Simulation summary

When an In atom (bonded to 4 O at 2.03 to 2.12 Å) in amorphous In-Ga-Zn oxide (In:Ga:Zn = 5:1:3) (defect-free, quenched sample 2) is calculated with r2SCAN with semicore states (remark: such values missed their lab check, which had only other elements; a learned potential made the glass), the ¹¹⁵In NMR quadrupolar coupling parameter C_Q is -286 MHz.
When an In atom (neighbours O at 2.07, 2.17, 2.18, 2.23, 2.26 and 2.35 Å; nearest metal Zn at 3.17 Å; 2.71 Å from the defect) at interstitial H (charge +1; as a hydroxyl; nearest metals In at 2.6 Å, In at 2.6 Å, In at 2.7 Å, Ga at 2.8 Å and In at 3.0 Å) in In-Ga-Zn oxide (amorphous, 4:2:3 metal atomic ratio) is calculated with LAK on r2SCAN geometries (remark: such values missed their lab check, which had only other elements; a learned potential made the glass; the sign means little, as η is near 1), the ¹¹⁵In NMR quadrupolar coupling parameter C_Q is 192 MHz and the η_Q is 0.92.
When an In atom (bonded to 6 O at 2.01 to 2.39 Å) in amorphous In-Ga-Zn oxide (In:Ga:Zn = 1:4:1) (defect-free, quenched sample 1) is calculated with HSE06 on r2SCAN geometries (remark: such values missed their lab check, which had only other elements; a learned potential made the glass), the ¹¹⁵In NMR quadrupolar coupling parameter C_Q is -343 MHz.
We ran LAK on r2SCAN geometries on an In atom (bonded to 6 O at 2.05 to 2.27 Å) in In-Ga-Zn oxide (amorphous, 4:1:1 metal atomic ratio) (non-defective cell, melt-quench realization 2) (remark: such values missed their lab check, which had only other elements; a learned potential made the glass) and found that its ¹¹⁵In NMR quadrupolar coupling parameter C_Q is -133 MHz.
We ran r2SCAN on an In atom (bonded to 5 O; to 6 O without the defect; 2.71 Å from the defect) at an O vacancy holding two H (charge +2; as one H on metal and a hydroxyl; the missing O was bonded to 1 In, 1 Ga and 2 Zn; nearest metals Ga at 1.8 Å, Zn at 2.1 Å, In at 2.3 Å, Zn at 2.5 Å and Zn at 3.3 Å) in a-InGaZnO4 model prepared by cooling at 270 K/ps (remark: such values missed their lab check, which had only other elements; a learned potential made the glass) and found that its ¹¹⁵In NMR quadrupolar coupling parameter C_Q is 326 MHz and its η_Q is 0.09.
We ran r2SCAN on an In atom (bonded to 6 O at 2.11 to 2.34 Å) in In-Ga-Zn oxide (amorphous, 2:1:2 metal atomic ratio) (non-defective cell, melt-quench realization 4) (remark: such values missed their lab check, which had only other elements; a learned potential made the glass) and found that its ¹¹⁵In NMR quadrupolar coupling parameter C_Q is 189 MHz and its η_Q is 0.23.
We ran HSE06 on r2SCAN geometries on an In atom (bonded to 6 O; 3.68 Å from the defect) at interstitial H (charge -1; as H on metal; nearest metals Zn at 1.6 Å, Zn at 1.7 Å, In at 2.9 Å, In at 3.1 Å and Zn at 3.3 Å) in In-Ga-Zn oxide (amorphous, 2:1:3 metal atomic ratio) (remark: such values missed their lab check, which had only other elements; a learned potential made the glass; usually not the lowest form at this charge; the sign means little, as η is near 1) and found that its ¹¹⁵In NMR quadrupolar coupling parameter C_Q is -172 MHz.
We ran r2SCAN on an In atom (bonded to 6 O at 2.06 to 2.31 Å) in In-Ga-Zn oxide (amorphous, 3:1:2 metal atomic ratio) (non-defective cell, melt-quench realization 6) (remark: such values missed their lab check, which had only other elements; a learned potential made the glass) and found that its ¹¹⁵In NMR quadrupolar coupling parameter C_Q is -192 MHz and its η_Q is 0.78.
When an In atom (bonded to 6 O; 2.91 Å from the defect) at interstitial H (charge +1; as a hydroxyl; nearest metals In at 2.5 Å, Ga at 2.6 Å, In at 2.7 Å, In at 2.7 Å and In at 2.8 Å) in In-Ga-Zn oxide (amorphous, 3:1:1 metal atomic ratio) is calculated with HSE06 on r2SCAN geometries (remark: such values missed their lab check, which had only other elements; a learned potential made the glass), the ¹¹⁵In NMR quadrupolar coupling parameter C_Q is -284 MHz.
We ran LAK on r2SCAN geometries on an In atom (with a share of the trapped electrons; neighbours O at 2.05, 2.12 and 2.16 Å; nearest metal Ga at 2.69 Å; 1.92 Å from the defect) at an O vacancy (charge 0; the missing O was bonded to 1 In, 1 Ga and 1 Zn; nearest metals Ga at 1.5 Å, In at 1.9 Å, Zn at 2.5 Å, Ga at 3.4 Å and Zn at 3.5 Å) in amorphous In-Ga-Zn oxide (In:Ga:Zn = 2:1:1) (remark: such values missed their lab check, which had only other elements; a learned potential made the glass; the sign means little, as η is near 1) and found that its ¹¹⁵In NMR quadrupolar coupling parameter C_Q is -191 MHz and its η_Q is 0.95.
When an In atom (bonded to 4 O and 1 H; to 5 O without the defect; 2.03 Å from the defect) at interstitial H (charge -1; as H on metal; nearest metals In at 2.0 Å, In at 2.0 Å, In at 2.6 Å, In at 2.8 Å and In at 3.4 Å) in amorphous In2O3 is calculated with LAK on r2SCAN geometries (remark: such values missed their lab check, which had only other elements; a learned potential made the glass; usually not the lowest form at this charge), the ¹¹⁵In NMR quadrupolar coupling parameter C_Q is 200 MHz.
When an In atom (bonded to 5 O; 3.08 Å from the defect) at interstitial H (charge -1; as H on metal; nearest metals In at 1.8 Å, In at 2.2 Å, In at 2.5 Å, In at 3.0 Å and In at 3.1 Å) in amorphous In-Ga oxide (In:Ga = 3:1) is calculated with HSE06 on r2SCAN geometries (remark: such values missed their lab check, which had only other elements; a learned potential made the glass; usually not the lowest form at this charge), the ¹¹⁵In NMR quadrupolar coupling parameter C_Q is 218 MHz.
When an In atom (with a share of the trapped electrons; neighbours O at 2.10, 2.27, 2.30, 2.39 and 2.47 Å; nearest metal In at 2.89 Å; 2.82 Å from the defect) at interstitial H (charge -1; as a hydroxyl; nearest metals Ga at 2.3 Å, Zn at 2.5 Å, Ga at 2.6 Å, In at 2.8 Å and In at 2.8 Å) in In-Ga-Zn oxide (amorphous, 3:2:1 metal atomic ratio) is calculated with HSE06 on r2SCAN geometries (remark: such values missed their lab check, which had only other elements; a learned potential made the glass; metals trap two of the electrons, and in HSE06 such forms are almost never as stable as charge +1; includes a lasting rearrangement of the glass), the ¹¹⁵In NMR quadrupolar coupling parameter C_Q is -275 MHz and the η_Q is 0.11.
When an In atom (bonded to 6 O; 4.00 Å from the defect) at an O vacancy holding one H (charge +1; as H on metal; the missing O was bonded to 2 In and 2 Zn; nearest metals Zn at 2.0 Å, In at 2.3 Å, Zn at 2.4 Å, In at 2.5 Å and Zn at 2.9 Å) in In-Ga-Zn oxide (amorphous, 5:1:6 metal atomic ratio) is calculated with r2SCAN (remark: such values missed their lab check, which had only other elements; a learned potential made the glass), the ¹¹⁵In NMR quadrupolar coupling parameter C_Q is -153 MHz and the η_Q is 0.88.
When an In atom (bonded to 5 O; 3.86 Å from the defect) at interstitial H (charge +1; as a hydroxyl; nearest metals In at 2.6 Å, Zn at 2.6 Å, In at 2.7 Å, In at 3.1 Å and In at 3.2 Å) in a-In-Zn-O (cation ratio In:Zn = 2:1) is calculated with LAK on r2SCAN geometries (remark: such values missed their lab check, which had only other elements; a learned potential made the glass; includes a lasting rearrangement of the glass), the ¹¹⁵In NMR quadrupolar coupling parameter C_Q is 383 MHz.
We ran r2SCAN on an In atom (bonded to 5 O; 2.60 Å from the defect) at interstitial H (charge +1; as a hydroxyl; nearest metals In at 2.4 Å, In at 2.6 Å, Ga at 2.7 Å, In at 3.1 Å and In at 3.3 Å) in amorphous In-Ga-Zn oxide (In:Ga:Zn = 2:2:1) (remark: such values missed their lab check, which had only other elements; a learned potential made the glass; includes a lasting rearrangement of the glass) and found that its ¹¹⁵In NMR quadrupolar coupling parameter C_Q is 225 MHz and its η_Q is 0.56.
When an In atom (bonded to 4 O at 2.04 to 2.07 Å) in a-In-Ga-O (cation ratio In:Ga = 2:1) (non-defective cell, melt-quench realization 1) is calculated with r2SCAN with semicore states (remark: such values missed their lab check, which had only other elements; a learned potential made the glass; the sign means little, as η is near 1), the ¹¹⁵In NMR quadrupolar coupling parameter C_Q is 120 MHz.
We ran HSE06 on r2SCAN geometries on an In atom (bonded to 5 O at 2.08 to 2.22 Å) in a-In-Zn-O (cation ratio In:Zn = 1:1) (non-defective cell, melt-quench realization 4) (remark: such values missed their lab check, which had only other elements; a learned potential made the glass) and found that its ¹¹⁵In NMR quadrupolar coupling parameter C_Q is 378 MHz.
When an In atom (with a share of the trapped electrons; neighbours O at 2.17, 2.18 and 2.28 Å; nearest metal Zn at 2.75 Å; 3.66 Å from the defect) at interstitial H (charge -1; as a hydroxyl; nearest metals Zn at 2.5 Å, Zn at 2.5 Å, Zn at 2.6 Å, Ga at 2.7 Å and In at 2.8 Å) in In-Ga-Zn oxide (amorphous, 1:1:2 metal atomic ratio) is calculated with HSE06 on r2SCAN geometries (remark: such values missed their lab check, which had only other elements; a learned potential made the glass; metals trap two of the electrons, and in HSE06 such forms are almost never as stable as charge +1; includes a lasting rearrangement of the glass), the ¹¹⁵In NMR quadrupolar coupling parameter C_Q is -407 MHz and the η_Q is 0.38.
We ran LAK on r2SCAN geometries on an In atom (bonded to 6 O at 2.05 to 2.39 Å) in amorphous In-Ga-Zn oxide (In:Ga:Zn = 1:3:2) (defect-free, quenched sample 2) (remark: such values missed their lab check, which had only other elements; a learned potential made the glass) and found that its ¹¹⁵In NMR quadrupolar coupling parameter C_Q is -299 MHz.
When an In atom (bonded to 5 O at 2.09 to 2.23 Å) in a-In-Ga-O (cation ratio In:Ga = 1:1) (non-defective cell, melt-quench realization 3) is calculated with HSE06 on r2SCAN geometries (remark: such values missed their lab check, which had only other elements; a learned potential made the glass), the ¹¹⁵In NMR quadrupolar coupling parameter C_Q is 220 MHz.